Calculations on TiN3Cl3 (space group #8) with r2SCAN+rVV10 yield a lowest optical phonon frequency of 57 cm^-1, a maximum phonon frequency ω_max at Γ (with NAC) of 2223 cm^-1, a combined spectral width of the hyperbolic regions of 325 cm^-1 and a lowest polar phonon frequency of 92 cm^-1.

Calculations on Bi2Mg2Ca (space group #164) with r2SCAN+rVV10 yield a lowest optical phonon frequency of 60 cm^-1, a maximum phonon frequency ω_max at Γ (with NAC) of 248 cm^-1 and a ν(Ca) for oscillation in unison with its own images of 149 cm^-1.

With r2SCAN+rVV10, we obtain for Li3BN2 (space group #12) a lowest optical phonon frequency of 88 cm^-1, a maximum phonon frequency ω_max at Γ (with NAC) of 1838 cm^-1 and a combined spectral width of the hyperbolic regions of 560 cm^-1.

With r2SCAN+rVV10, we obtain for B1 PbSe a lowest optical phonon frequency of 44 cm^-1 and a maximum phonon frequency ω_max at Γ (with NAC) of 148 cm^-1.

With r2SCAN+rVV10, we obtain for Pb3KSbTe5 (space group #12) a lowest optical phonon frequency of 27 cm^-1 and a maximum phonon frequency ω_max at Γ (with NAC) of 158 cm^-1.

With r2SCAN+rVV10, we obtain for β′-MoO3 (space group P21/c) a lowest optical phonon frequency of 75 cm^-1 and a maximum phonon frequency ω_max at Γ (with NAC) of 1021 cm^-1.

With r2SCAN+rVV10, we obtain for BiAcBr6 (space group #174) a lowest optical phonon frequency of -48 cm^-1 and a maximum vibrational wavenumber of 162 cm^-1.

With r2SCAN+rVV10, we obtain for CaBa2Cl6 (space group #71) a lowest optical phonon frequency of 63 cm^-1 and a maximum vibrational wavenumber of 241 cm^-1.

Calculations on tetragonal TlInSe2 (space group I4/mcm) with r2SCAN+rVV10 yield a lowest optical phonon frequency of 21 cm^-1, a maximum phonon frequency ω_max at Γ (with NAC) of 235 cm^-1 and a ν(Tl) for oscillation in unison with its own images of 43 cm^-1.

With r2SCAN+D4, we obtain for FeOCl-type HfNCl a lowest optical phonon frequency of 88 cm^-1, a maximum phonon frequency ω_max at Γ (with NAC) of 716 cm^-1 and a combined spectral width of the hyperbolic regions of 360 cm^-1.

With r2SCAN meta-GGA, we obtain for KCu4Te5 (space group Immm) a lowest optical phonon frequency of -9 cm^-1 and a frequency of the highest optical mode at q = 0 neglecting LO–TO splitting of 191 cm^-1.

With r2SCAN meta-GGA, we obtain for NiSc2LiC4 (space group #71) a lowest optical phonon frequency of 207 cm^-1, a frequency of the highest optical mode at q = 0 neglecting LO–TO splitting of 1370 cm^-1 and an RMS phonon frequency of 524 cm^-1.